DFT results

r2SCAN gives Nb3Mo4 in R3m, rhombohedral a mean density of states in a window of roughly ±0.4 eV centred on E_F of 0.546 states/eV per atom.
PBEsol gives Cd replacing In (next to 11 Au and 1 In) in Au8In3 in C2/m, monoclinic (1 in 9) a mean density of states in a window of roughly ±0.4 eV centred on E_F of 0.277 states/eV per atom.
r2SCAN gives a neutral Ru monovacancy in RuRhPt6 in P4/mmm, tetragonal (32-atom cell) a mean density of states in a window of roughly ±0.4 eV centred on E_F of 1.452 states/eV per atom.
PBEsol gives a neutral Ni self-interstitial in Y3PdNiCuAl3 in P3, trigonal (27-atom cell) a mean density of states in a window of roughly ±0.4 eV centred on E_F of 0.656 states/eV per atom.
PBEsol predicts that neutral Sn on the Si site (site 3 of 3) in SnGePbSi5 in Cm, monoclinic (32-atom cell) has a mean density of states in a window of roughly ±0.4 eV centred on E_F of 0.109 states/eV per atom.
r2SCAN+D3(BJ) predicts that Nb substituting for Pd in Pd2In3 in P-3m1 (5.56% Nb) has a mean density of states in a window of roughly ±0.4 eV centred on E_F of 0.323 states/eV per atom.
rev-vdW-DF2 gives a neutral Sr monovacancy in Sr2RuGaN in P4/mmm, tetragonal (30-atom cell) a mean density of states in a window of roughly ±0.4 eV centred on E_F of 0.500 states/eV per atom.
PBEsol gives PdCu2 in I4/mmm, tetragonal a mean density of states in a window of roughly ±0.4 eV centred on E_F of 0.342 states/eV per atom.
PBEsol gives a neutral Pt monovacancy (site 4 of 4) in Mg2Pt9Ga in P4/mmm, tetragonal (24-atom cell) a mean density of states in a window of roughly ±0.4 eV centred on E_F of 0.700 states/eV per atom.
HSE06 predicts that a neutral Te monovacancy (site 3 of 4) in W2TiMoTe8 in P1, triclinic (24-atom cell) has a mean density of states in a window of roughly ±0.4 eV centred on E_F of 0.303 states/eV per atom.
rSCAN predicts that VMoIr10 in Imm2, orthorhombic has a mean density of states in a window of roughly ±0.4 eV centred on E_F of 0.826 states/eV per atom.
HSE06 predicts that Ir replacing Ta (6-fold site) in TaN in P-62m, hexagonal (1 in 18) has a mean density of states in a window of roughly ±0.4 eV centred on E_F of 0.104 states/eV per atom.
r2SCAN predicts that a neutral Zr vacancy in ScZrPd6 in P4/mmm (32-atom cell) (remark: doubtful) has a mean density of states in a window of roughly ±0.4 eV centred on E_F of 0.668 states/eV per atom.
PBEsol predicts that W2CoPt4Cu in P4/mmm, tetragonal has a mean density of states in a window of roughly ±0.4 eV centred on E_F of 1.186 states/eV per atom and a maximum spin magnetic moment on a single atom of 1.356 μ_B.
r2SCAN gives a neutral Ni monovacancy in ScRh2NiB in P4/mmm, tetragonal (30-atom cell) a mean density of states in a window of roughly ±0.4 eV centred on E_F of 0.205 states/eV per atom.
PBEsol predicts that Hg replacing Al (2-fold site) in FeAl5 in I4/mcm, tetragonal (1 in 40) has a mean density of states in a window of roughly ±0.4 eV centred on E_F of 0.610 states/eV per atom.
vdW-DF-C09 gives a neutral Pd vacancy (site 2 of 7) in PtPd14Bi in Amm2 (32-atom cell) a mean density of states in a window of roughly ±0.4 eV centred on E_F of 1.463 states/eV per atom.
HSE06 predicts that Al replacing Nb in L12 NbRu3 in Pm-3m, cubic (12.5% Al) has a mean density of states in a window of roughly ±0.4 eV centred on E_F of 0.835 states/eV per atom.
r2SCAN+SOC predicts that Au replacing Zn (next to 2 Ga and 1 Zn) in Hf2Zn3Ga in Pmm2, orthorhombic (1 in 18) has a mean density of states in a window of roughly ±0.4 eV centred on E_F of 0.427 states/eV per atom.
AM05 gives Sn substituting for Ga in TlSe-type InGaSe2 in I4/mcm (1 in 8) a mean density of states in a window of roughly ±0.4 eV centred on E_F of 0.081 states/eV per atom.
r2SCAN+SOC predicts that Co6BSn2 in Fm-3m, cubic (remark: doubtful: the run may have ended in a false, metastable or unconverged electronic or spin state) has a mean density of states in a window of roughly ±0.4 eV centred on E_F of 0.967 states/eV per atom, a maximum spin magnetic moment on a single atom of 1.225 μ_B and a magnitude of the largest atomic orbital magnetic moment of 0.096 μ_B.
r2SCAN+rVV10+SOC predicts that Sc3Ru2Cu in P4/mmm, tetragonal has a mean density of states in a window of roughly ±0.4 eV centred on E_F of 0.522 states/eV per atom.
r2SCAN gives gamma-MoC in P-6m2, hexagonal a mean density of states in a window of roughly ±0.4 eV centred on E_F of 0.209 states/eV per atom, a polycrystalline shear modulus in the Voigt-Reuss-Hill approximation of 258.1 GPa, a Young's modulus (Voigt–Reuss–Hill average) of 626.3 GPa, a stiffness matrix element C11 of 655.5 GPa, a stiffness matrix element C12 of 212.3 GPa and a stiffness matrix element C13 of 165.4 GPa.
TASK predicts that a neutral W vacancy (site 1 of 3) in TaW6Al in P4/mmm (32-atom cell) has a mean density of states in a window of roughly ±0.4 eV centred on E_F of 0.614 states/eV per atom.